Computed values

[HSE06] Ca2Rh3As (calcium rhodium arsenide) [R-3m, No. 166], B_i⁰, 24-atom cell: density of states within about 0.4 eV of the Fermi level = 0.335 states/eV per atom
[r2SCAN+SOC] Cs2PdAuO4 (cesium palladium gold oxide) [Amm2, No. 38], Pd_i⁰, 32-atom cell: density of states within about 0.4 eV of the Fermi level = 0.434 states/eV per atom
[PBEsol] intermetallic TaNb2WCo8 [P3m1, No. 156], vanadium at the niobium position (next to 12 Co, 1 Nb and 3 W), 1 in 6: density of states within about 0.4 eV of the Fermi level = 1.493 states/eV per atom
[optB88-vdW] intermetallic RuAg6Ir2 [Immm, No. 71]: density of states within about 0.4 eV of the Fermi level = 0.922 states/eV per atom
[rVV10] WMo2SnS8 (tungsten molybdenum tin sulfide) [P3m1, No. 156]: density of states within about 0.4 eV of the Fermi level = 0.088 states/eV per atom
[HSE06] intermetallic BaRhCu2 [R3m, No. 160], V_Rh⁰, 32-atom cell (remark: doubtful: the average over energy may be far from the value at the Fermi level itself, and can even change the other way): density of states within about 0.4 eV of the Fermi level = 0.387 states/eV per atom
[PBEsol] BaSrAl4Ge4 (barium strontium aluminum germanide) [Cmmm, No. 65]: density of states within about 0.4 eV of the Fermi level = 0.240 states/eV per atom, highest zone-centre vibration of the computed cell = 322.1 cm⁻¹, energy of mixing from BaAl2Ge2 and SrAl2Ge2 in the I4/mmm structure = 2.308 meV/atom
[PBEsol] intermetallic Pd8AuZn2 [Immm, No. 71], Ni_Zn, 1 in 6: density of states within about 0.4 eV of the Fermi level = 1.049 states/eV per atom, spin polarisation near the Fermi level = -9.36 %, net spin moment of the cell = 2.344 μB, largest spin moment on one atom = 0.899 μB
[HSE06] intermetallic RuZn6 [Fm-3m, No. 225]: density of states within about 0.4 eV of the Fermi level = 0.296 states/eV per atom
[MVS] intermetallic Nb2Pt9Au [P4/mmm, No. 123], H_i⁰, 24-atom cell: density of states within about 0.4 eV of the Fermi level = 0.402 states/eV per atom
[PBEsol] Ti5VN3 [Cmmm]: density of states within about 0.4 eV of the Fermi level = 0.537 states/eV per atom
[HSE12s] intermetallic Mg2AuAg [P4/mmm, No. 123], V_Au⁰, 32-atom cell: density of states within about 0.4 eV of the Fermi level = 0.248 states/eV per atom
[PBEsol] intermetallic Pt3Au2 [P-3m1, No. 164], V_Au⁰, 35-atom cell: density of states within about 0.4 eV of the Fermi level = 0.989 states/eV per atom
[TM] Sc2NbPt9 [P4/mmm], Hf substituting for Sc, 1 in 4: density of states within about 0.4 eV of the Fermi level = 0.327 states/eV per atom
[PBEsol] intermetallic Au4LiPd2 [Immm, No. 71]: density of states within about 0.4 eV of the Fermi level = 0.361 states/eV per atom, shear modulus (Hill average) = 39.19 GPa, Young's modulus (Hill average) = 108.2 GPa, highest zone-centre vibration of the computed cell = 341.2 cm⁻¹, energy of mixing from Au4Li3 and Au4Pd3 in the Immm structure = -14.14 meV/atom, Poisson's ratio (Hill average) = 0.381
[PBEsol] intermetallic TiNbWAl9 [Cm, No. 8], V_Al⁰ (next to 8 Al, 3 Nb and 1 Ti), 36-atom cell: density of states within about 0.4 eV of the Fermi level = 0.353 states/eV per atom
[PBEsol] intermetallic PtAu2Cu3 [C2/m, No. 12], Cu_Pt⁰, 36-atom cell: density of states within about 0.4 eV of the Fermi level = 0.295 states/eV per atom
[r2SCAN] intermetallic TiRuRhAl [F-43m, No. 216], Zn_Al, 1 in 8: density of states within about 0.4 eV of the Fermi level = 0.232 states/eV per atom
[SCAN+rVV10] Hf3NbCN2 [I4mm, No. 107], O_C, 1 in 5: density of states within about 0.4 eV of the Fermi level = 0.408 states/eV per atom
[SOGGA] Y2AuCuSi2 [P-6m2], Pt substituting for Cu, 1 in 4: density of states within about 0.4 eV of the Fermi level = 0.443 states/eV per atom
[r2SCAN+rVV10] PdCu [R-3m], neutral Cu vacancy, 32-atom cell: density of states within about 0.4 eV of the Fermi level = 0.544 states/eV per atom
[PBEsol] Sc6ZnTe2 (scandium zinc telluride) [P-62m, No. 189], Y_Sc (12-fold site), 1 in 18: density of states within about 0.4 eV of the Fermi level = 1.138 states/eV per atom
[HSE06] intermetallic Ru5CuAl6 [C2/m, No. 12], Si_Al (next to 6 Al, 2 Cu and 6 Ru), 1 in 12: density of states within about 0.4 eV of the Fermi level = 0.237 states/eV per atom
[PBEsol] intermetallic La3Cu [Pnma, No. 62]: density of states within about 0.4 eV of the Fermi level = 1.314 states/eV per atom